Simulation summary

formula	symmetry	case	functional	remark	result
gaseous CHF2CHF	-	name: 1,2,2-trifluoroethyl radical	ωB97X-D3(BJ)	-	C-F bond length (min.) 1.333 angstrom; max. C-F bond distance 1.375 angstrom; internuclear separation R(C–C) 1.484 angstrom; C-H bond length (min.) 1.084 angstrom; max. C-H bond distance 1.094 angstrom
RbCu4Se3	P4/mmm	r2SCAN-optimized geometry	PBEsol + Boltzmann transport with a constant mean free path	the same calculation in r2SCAN missed its lab check; so anisotropic that a polycrystal's value can lie far from the mean	initial slope dρ_H/dB of the ordinary Hall resistivity for B ∥ a at 295 K (negative if electron-like) 15.2 ×10⁻¹⁰ m³/C; low-field ordinary RH (295 K, H ∥ c) 6.69 ×10⁻¹⁰ m³/C; orientationally averaged weak-field ordinary Hall coefficient at 295 K 12.3 ×10⁻¹⁰ m³/C
GeCl2 adsorbed on bare Cu(111)	-	coverage 1.14 per nm², reacted: split into Ge (on Cu) and 2 × Cl (on Cu), 2 Ge-Cl bonds opened	vdW-DF2	the same calculation in r2SCAN+rVV10 missed its lab check; other products may be lower	reactive adsorption energy relative to the gas-phase molecule (negative = exothermic) -1.05 eV
the reaction SiHCl3* → SiHCl2* + Cl* on Si-terminated tetragonal MoSi2(112)	-	-	harmonic transition-state theory on RPBE//rev-vdW-DF2	the reactant is unbound in this method, so this means little	lg(k_fwd/s⁻¹) at 200 °C 4.0; lg(k_fwd/s⁻¹) at 300 °C 5.5; lg(k_fwd/s⁻¹) at 400 °C 6.5
amorphous InGaZnO_x (In/Ga/Zn molar ratio 3/1/2)	-	O atom (bonded to 3 In and 1 Zn; 2.85 Å from the defect) at interstitial H (charge +1; as a hydroxyl; nearest metals Zn at 2.5 Å, Ga at 2.5 Å, In at 2.6 Å, In at 2.8 Å and In at 2.9 Å)	LAK on r2SCAN geometries	such values missed their lab check; a learned potential made the glass	¹⁷O C_Q 1.48 MHz
dried amorphous SiO2 surface with strained, exposed Si and a free OH density of 1.4 nm⁻²	-	Cl atom (bonded to Mo, and to Si of the surface) of intact adsorbed MoOCl4, adsorbed at an areal density of 0.69/nm²	r2SCAN+rVV10	one small patch, and a learned potential made the glass; the surface is metastable, as it has a lower form; at best metastable, as a reacted form is lower	Cl–Mo bond length 2.51 angstrom; d(Cl–Si_surf) 2.24 angstrom; height relative to the topmost heavy atom of the surface before adsorption 0.5 angstrom
Rh	Fm-3m	Ge on Rh's site at the 1/2⟨110⟩ 60° dislocation, Burgers vector 1/2⟨110⟩, line along ⟨110⟩, glide plane (111), one defect per 8.0 Å of line	r2SCAN on PBEsol geometries	this method missed its lab check in other metals	dislocation binding energy Eb (Eb > 0 means attraction) 0.40 eV
Ni	Fm-3m	foreign Cd atom on the (111) crystal face, unreconstructed stepped (332) slab, type-B close-packed step edge with a triangular microfacet, terraces 11.3 Å across, terrace-adsorbed Cd in the fcc hollow position, 7.3 Å of step per adatom	GGA-PBEsol	-	Δz above the unrelaxed top layer of the terrace 2.12 angstrom; shortest Cd-Ni interatomic distance 2.58 angstrom
O-deficient, Pb-doped monoclinic Hf0.5Zr0.5O2 (P21/c), 9.38% of cation sites holding Pb and 4.69% of O sites empty for charge neutrality	-	relaxed lattice parameters and positions (zero stress), one Zr15Hf14Pb3O61 SQS, no configurational averaging	r2SCAN+rVV10	-	mean static dielectric constant at fixed strain 23.3; ε_min^S (static, smallest principal value) 19.9; ε2^S (static, ε1^S ≤ ε2^S ≤ ε3^S, principal values) 24.0; largest eigenvalue of the static dielectric tensor at fixed strain 26.2
MFM capacitor at 0 V (ferroelectric: tetragonal P4mm PbTiO3 (001), both electrodes: Rh (001))	-	17 cation planes thick, ending in PbO, fcc Rh strained to fit the film, abrupt single-domain model	LDA on r2SCAN+rVV10 geometries	the same calculation in HSE06 missed its lab check	electron SBH at the interface on the tail side of the polarization vector 0.81 eV; electron Schottky barrier height with polarization pointing toward the interface 0.57 eV; Schottky barrier for holes ΦBp (P away from the contact) 0.84 eV; hole Schottky barrier height with polarization pointing toward the interface 1.07 eV
gaseous HfPh(OMe)3	-	name: trimethoxo(phenyl)hafnium	r2SCAN-D4//ωB97X-D3(BJ)	not checked against measurements	vertical IP 8.19 eV; AIE (cation rearranges) 7.63 eV
gas-phase reaction GeH3Cl → GeH3 + Cl	-	-	PBE0-D3(BJ)	-	reaction enthalpy for bond cleavage at 298 K 398.0 kJ/mol; reaction entropy at a temperature of 298 K and a pressure of 1 bar 131 J/(mol K)
gas-phase dissociative ionization e⁻ + BMe2(iPr) → BMe2 + iPr⁺ + 2 e⁻	-	-	CCSD(T)//ωB97X-D3(BJ)	not checked against measurements	thermochemical reaction threshold ΔE(0 K) 11.53 eV
SrTiO3 perovskite with 2 Al on Ti sites and 1 oxygen vacancy per 8 f.u.	-	lowest arrangement found, stress-free, space group Amm2	r2SCAN+rVV10	not checked against measurements; its symmetry isn't settled	Ti effective coordination number 6; maximum atomic displacement of Ti relative to its ideal position 0.03 angstrom; mean Al–X distance (X = bonded atom) 1.851 angstrom; d_min of Al bonds 1.756 angstrom; Al effective coordination number 4.9; maximum atomic displacement of Al relative to its ideal position 0.19 angstrom
wurtzite ZnO(0001) surface hydroxylated with 5.6 OH/nm² at bridging sites	-	butanethiol adsorbed, supercell area of 1.08 nm²	transition-state theory on r2SCAN+rVV10	not checked against measurements; includes a rearrangement of the surface; the polar slab has an unscreened field	kB T² d ln k_des/dT for molecular desorption at 250 °C 0.85 eV; lg(A/s⁻¹) for desorption of the undissociated molecule, T = 250 °C 17.3; log10 of the molecular desorption rate constant in s⁻¹ at 150 °C 7.1; log10 of the molecular desorption rate constant in s⁻¹ at 250 °C 9.1; log10 of the molecular desorption rate constant in s⁻¹ at 350 °C 10.4; log10 of the molecular desorption rate constant in s⁻¹ at 450 °C 11.3
monoclinic HfO2	-	Br substitutional on O (Br(O)), O sublattice position coordinated by 3 Hf atoms, mean separation 2.08 Å, total spin magnetization 1 μB (charge state 0), 0 μB (charge state -1)	HISS	such values missed their lab check	vertical optical ionization energy, electron to the conduction band, initial charge state -1 1.02 eV